compound; symmetry; system; theory; remark; result
Al,H-codoped monoclinic HfO₂ (P21/c) with Al on 3.12% of cation sites and H on 1.56% of anion sites; -; stress-free, one quasi-random Hf31AlO63H cell; DFT-PBEsol; not checked against measurements; mean optical permittivity 4.91
alpha-GaN; -; zinc-zinc pair (Zn_Ga–Zn_Ga), in its lowest form at each charge; DD-r2SCAN; not checked against measurements; "lowest principal value of the elastic dipole (positive if it expands the crystal) (charge -1, Fermi level at the valence band top) -0.3 eV; middle principal value of the elastic dipole (positive if it expands the crystal) (charge -1, Fermi level at the valence band top) 5.8 eV; highest principal value of the elastic dipole (positive if it expands the crystal) (charge -1, Fermi level at the valence band top) 9.0 eV"
m-HfO₂ (001) slab in vacuum (P21/c, 6 cation layers); -; 2×1 cell, bare, doped with 1 Ce for Hf per 53 Å² cell, dopants in the outermost cation layer; r2SCAN+rVV10; this method missed its lab check; segregation energy from the film's middle (negative if favorable) -1.396 eV per Ce
amorphous InGaZnO4; -; "Zn atom (neighbours O at 1.94, 2.00 and 2.00 Å; H at 1.61 Å; nearest metal Ga at 2.81 Å; 1.61 Å from the defect) at an O vacancy with one H 2.2 Å away (charge -1; as H on metal; the missing O was bonded to 1 In, 1 Ga and 1 Zn; the metals nearest to the vacant site are In at 1.6 Å, Ga at 1.7 Å, Zn at 2.5 Å, Zn at 2.7 Å and Ga at 3.7 Å)"; LAK ΔSCF on r2SCAN geometries; "not checked against measurements; a learned potential made the glass; metals trap two of the electrons, and in HSE06 such forms are almost never as stable as charge +1; without the cell's charged background, about 0.2 eV higher per unit of positive charge"; core-level Zn 2p binding-energy shift (relative to its element's mean in the defect-free film) 0.24 eV
an O vacancy near the interface of HfO2 on Ga-terminated GaAs(001); -; 1.1 Å into the amorphous HfO2 from interface 2, the lower cation-terminated (001) face of GaAs against HfO2, at a site bonded to 1 Ga + 2 Hf; HISS; "one site in one model; a metastable level in HSE06; the same calculation in HSE06 missed its lab check"; transition level above valence band of GaAs (+1/0) 0.45 eV
AbbA–BccB–CbbC–BccB-stacked 4L GaSe; -; sites lettered from the bottom, anions in capitals; HSE06-D3(BJ) on r2SCAN+rVV10 geometries; not checked against measurements; "electrostatic potential step (vacuum above minus below) -17.0 mV; out-of-plane 2D polarization (positive upward) -0.151 pC/m"
reaction AlH3(N(CH3)3)* → AlH2(N(CH3)3)* + H* on Al-terminated RuAl(100) precovered with 2.5 Me-amd per nm²; -; 1.61 nm² cell, Me-amd: N,N'-dimethylacetamidinate; harmonic transition-state theory on r2SCAN+rVV10//rev-vdW-DF2; "the same calculation in rev-vdW-DF2 missed its lab check on clean surfaces' barriers; any barrier to entering the layer is left out; may be too fast, as any rise to the separated fragments isn't counted"; log10 of the reaction probability per collision from the gas (300 °C, if the layer doesn't block it) 0.0
amorphous Ga-Zn-O with Ga:Zn = 2:1; -; "Ga atom (bonded to 4 O; 2.97 Å from the defect) at interstitial H (charge -1; as H on metal; nearest metals Ga at 1.5 Å, Ga at 2.5 Å, Ga at 2.8 Å, Ga at 3.0 Å and Ga at 3.1 Å)"; DFT (r2SCAN); "such values missed their lab check; a learned potential made the glass; usually not the lowest form at this charge"; "quadrupole coupling C_Q of ⁷¹Ga -20.0 MHz; field-gradient asymmetry η 0.09"
Si₄₀O₄₀N₁₈C₁₀H₁₄ model of amorphous SiOCN with 11 at.% hydrogen; -; reaction Si-N + CH3OH → Si-OCH3 + H-N of one molecule with one Si-N bond, at one 1.72 Å bond picked as typical, with the attacked Si bonded to 2 O and 2 N, and the leaving N to 3 Si at angles of 122° and 127° to the bond; PBE0-D3(BJ) on r2SCAN+rVV10 geometries; the glass is a bond-switching model; "calculated gap of the cell at Γ (before the molecule comes) 6.04 eV; calculated gap of the cell at Γ (with the molecule beside it, before it reacts) 6.08 eV"
ordered Hf₀.₅Zr₀.₅O₂; Pc, No. 7; titanium-magnesium pair (Ti_Hf–Mg_Hf), an ordered alloy, in its lowest form at each charge; DD-r2SCAN; not checked against measurements; "relaxation volume (charge -2, Fermi level at the valence band top) -0.9 Å³; relaxation volume (charge -2, Fermi level at the conduction band bottom) -5.2 Å³; slope of the formation energy with tensile biaxial strain in the (001) plane (charge -2, Fermi level at the valence band top) 42 meV/%; slope of the formation energy with tensile strain under uniaxial stress along [100] (charge -2, Fermi level at the valence band top) 34 meV/%"
isolated slab with 6 metal-atom layers built from bulk ferroelectric Pca21 HfO₂ in the (001) orientation; -; polar axis c, 1×2 cell, with 1 × (F⁻ added on the positive face and O replaced by F on the negative face) per 52 Å² cell; r2SCAN+rVV10; not checked against measurements; "mean bond length of F bound to 2 cations (at the polarization's negative face) 2.15 Å; mean Bader charge of F bound to 2 cations (at the polarization's negative face) -0.77 e"
Si vacancy (V_Si) near the Al₂O₃/4H-SiC(0001) interface; -; 0.8 Å into the 4H-SiC from interface 1, the Si face, (0001), of 4H-SiC against Al2O3, at a site bonded to 3 C + 1 O; hybrid DFT (HSE06); "one site in one model; the defect moves or rebonds away from this site; this method missed its lab check"; isotropic Si-29 hyperfine coupling of the atom with the most spin (charge state +1) -646.5 MHz
4H-CSi; -; boron atom occupying a silicon lattice site, on the 2b site with 4 C neighbours at a mean 1.89 Å; DD-RSH-CAM; this method missed its lab check on levels; "zero phonon line (electron capture at charge 0) 2.89 eV; relaxation energy (electron capture at charge 0) 0.99 eV; mean phonon energy (electron capture at charge 0) 61 meV; lower bound on the Huang Rhys factor (electron capture at charge 0) 16.1; classical barrier to nonradiative capture (electron capture at charge 0) 0.91 eV; emission peak if radiative (electron capture at charge 0) 1.90 eV"
aqueous oxidation of the Si-Si bond of SiH(OSiH3)(SiH3)-SiH3 (a cluster model of silicon's native oxide) by H2SO5; -; 3 further explicit waters, etchant at 1 mol/L, its parts already together, an alternative to the lowest path found, one-step oxidation; r2SCAN-D4/SMD//B3LYP-D4; this method missed its lab check; Gibbs energy barrier at 25 °C (largest rise from the reactants or any minimum reached first) 70.2 kJ/mol
the reaction CH3CCH2* → CH2CCH2* + H* on Mo/Si-terminated tetragonal MoSi2(110); -; -; harmonic transition-state theory on RPBE//rev-vdW-DF2; -; "log10 of the forward rate constant in s⁻¹ (200 °C) 10.9; log10 of the forward rate constant in s⁻¹ (300 °C) 11.3; log10 of the forward rate constant in s⁻¹ (400 °C) 11.6; log10 of the backward rate constant in s⁻¹ (300 °C, per site at unit coverages) 10.4"
AlSc; Pm3̄m, No. 221; silver diffusing by the vacancy mechanism, on Sc's site, paired with a vacancy of Sc; RPBE on r2SCAN geometries; "the same calculation in r2SCAN missed its lab check; the whole cell distorts, so it may depend on the cell's size; an upper bound"; activation energy of diffusion at a fixed vacancy concentration 1.29 eV
glassy As₂Se₃; -; reaction As-Se + HF → As-F + H-Se of one molecule with one As-Se bond, at one 2.4 Å bond picked as typical, with the attacked As bonded to 3 Se, and the leaving Se to 2 As at an angle of 106° to the bond, at the transition state; r2SCAN+rVV10; "a learned potential made the glass; the highest of 2 saddles; a higher saddle may lie on the way"; "imaginary wavenumber with the rest of the glass held still 98 cm-1; distance from the attacked As to the leaving Se 3.09 Å; distance from the attacked As to the molecule's F 1.83 Å; distance from the molecule's F to the transferred H 2.89 Å; distance from the leaving Se to the transferred H 1.48 Å"
Si₂Ti; Fddd, No. 70; osmium diffusing by the vacancy mechanism, on Ti's site, paired with a vacancy of Ti, axes a < b < c; DFT (r2SCAN); this method missed its lab check; activation energy of diffusion at a fixed vacancy concentration 4.09 eV
theta-Al₂O₃; -; silicon-magnesium pair (Si_Al–Mg_Al), charge +1, spin 1/2, on the Al site with 4 O at a mean 1.77 Å and the Al site with 6 O at a mean 1.93 Å, about C1 symmetry; r2SCAN on HSE06 geometries; HSE06, which gave the structure, may spread the hole too far; "net spin on all the Al atoms -0.02 electrons; net spin on all the Mg atoms 0.00 electrons; net spin on all the O atoms 1.02 electrons; net spin on all the Si atoms 0.00 electrons"
monoclinic O₂Zr; -; magnesium-hafnium pair (Mg_Zr–Hf_Zr), charge -2, atom: Mg with 7 O at 2.02 to 2.52 Å, part of the defect; HSE06 ΔSCF on r2SCAN geometries; "such values missed their lab check, which had only other elements; the frozen core may make Mg's shifts 10 to 20% too large"; core-level Mg 2p binding-energy shift (relative to Mg on Zr's site at charge -2) 0.02 eV
amorphous multicomponent oxide with In, Ga and Zn cations in a mole ratio of 3:2:1; -; "O atom (bonded to 1 In and 2 Ga; 2.92 Å from the defect) at an O vacancy (charge +2; the missing O was bonded to 1 In, 2 Ga and 1 Zn; nearest metals In at 2.3 Å, Ga at 2.3 Å, Ga at 2.4 Å, Zn at 2.9 Å and Ga at 3.0 Å)"; LAK on r2SCAN geometries; "such values missed their lab check; a learned potential made the glass; the sign means little, as η is near 1"; quadrupole coupling C_Q of ¹⁷O -3.60 MHz
wurtzite AlN; P63mc; Zr on Al's site next to a vacancy of Al, charge +1, spin 3/2, about Cs symmetry, nucleus: Al with 4 N at 1.88 to 1.89 Å, 1.89 Å from the atom with the most spin, mean of 2 alike; DD-PBE0 on HSE06 geometries; "the ground state is unsure; the isotropic part lacks core polarization"; "isotropic ²⁷Al hyperfine coupling a -8.42 MHz; axial ²⁷Al hyperfine coupling b (A∥ = a + 2b) 0.47 MHz"
zinc-blende Si₀.₅Ge₀.₅; -; vanadium at an interstitial site, an ordered alloy, charge 0, spin 1/2, about C3v symmetry, nucleus: Si with 4 Ge at 2.38 to 2.42 Å and 1 V at 2.53 Å, 2.53 Å from the atom with the most spin; hybrid DFT (HSE06); the ground state is unsure; "net spin on the atom (in its Voronoi cell) 0.001 electrons; net s spin on the atom (in its PAW sphere) -0.005 electrons; net p spin on the atom (in its PAW sphere) -0.013 electrons; net d spin on the atom (in its PAW sphere) 0.009 electrons"
3-atom Rh cluster on TiN(111) capped by 1 ML NH occupying the N sites of the following layer; -; -; r2SCAN+rVV10; "an idealized termination; this method missed its lab check; reactions weren't searched for, so a lower one may exist"; energy of a form that breaks surface bonds, relative to the lowest intact form -3.77 eV